Calculated properties

Pt(CH2CHCH2) adsorbed on Pt(111)
functional: rev-vdW-DF2
adsorbate net charge from Bader charge analysis: 0.15 e
adsorption-induced work function shift Δφ for a surface area of 1.29 nm² per adsorbate: -0.81 eV
largest harmonic frequency of the adsorbed species: 3087 1/cm

phosphorus-doped oxide (PSG) with 1 P per 8 Si (Si32P4O74 cell), reaction P-O + H2 → P-H + H-O of one molecule with one P-O bond, single typical site: bond length 1.59 Å, P under attack with 4 O neighbors, departing O with 2 P neighbors and a bond angle of 133°
functional: r²SCAN+rVV10
remark: this method missed its lab check on reaction energies; the glass is a bond-switching model
ΔG_rxn (25 °C, each gas at 1 bar): 1.20 eV
ΔG_rxn (400 °C, each gas at 1 bar): 1.71 eV
ΔG_rxn (900 °C, each gas at 1 bar): 2.41 eV

fluorinated monoclinic HfO2(-111), with 18.3 F per nm², ligand transfer F* + SiCl4 → Cl* + SiFCl3, which hands Cl to a top Hf atom (originally bonded to 5 F and 3 O), 1.31 nm² cell
functional: ωB97M-V//r²SCAN+rVV10
remark: not checked against measurements; other bonds change too; the product has a lower form; the starting site has a lower form; the surface is metastable, as it has a lower form
E_rxn, isolated reactants to isolated products: 0.70 eV
desorption energy of the product molecule: 0.96 eV

the gas-phase reaction Bi(OEt)3 → BiH(OEt)2 + MeCHO
functional: PBE0-D3(BJ)
remark: not checked against measurements
reaction enthalpy at 298 K: 106.2 kJ mol⁻¹
reaction entropy ΔS_r (298 K, 1 bar): 174 J/(mol K)

electron-attachment-induced cleavage of vapor-phase NbO(OH)2 into neutral Nb(OH)2 and the atomic oxygen anion
functional: r²SCAN-D4//ωB97X-D3(BJ)
remark: not checked against measurements
thermochemical onset at 0 K: 5.91 eV

substitutional F on the O site in amorphous In-Zn-O (In:Zn = 1:2), at an O site originally bonded to Zn at 1.95 Å, In at 2.15 Å, In at 2.23 Å, Zn at 2.46 Å, In at 2.48 Å, Fermi level at the conduction band minimum, against ½F2 and ½O2
functional: DD-PBE0
remark: a learned potential made the glass; not checked against measurements; one site in one model
formation energy at charge +1: -1.04 eV
formation energy at charge -1: 1.26 eV

isolated Ru adatom on Mo(110) with 25% Bi in the top layer
functional: RPBE
remark: the same calculation in r2SCAN+rVV10 missed its lab check on metal adatoms; the adatom is metastable, as it's lower once it enters or rearranges the surface; the adatom is partly embedded, or the surface buckles under it; the added element's arrangement is assumed
energy change on adsorbing an isolated atom on the surface (negative if bound): -4.721 eV

AB-type thermal ALD of Rh on the Rh(111) surface (A = Rh(hfac)(CO)2, B = NH3), doses: 10 Pa for 2 s then 100 Pa for 10 s, with 5 s purges, hfac: hexafluoroacetylacetonate
functional: a mean-field microkinetic model on RPBE//rev-vdW-DF2 (worse than guessing on published processes)
remark: this model missed its lab check; the model has no sink for the precursor's carbon, so any that stays limits growth; no growth of Rh, with solid C favoured; that may be false, as this functional puts deposition too far uphill
net per-cycle Rh growth at 100 °C: 0.00 atoms/nm²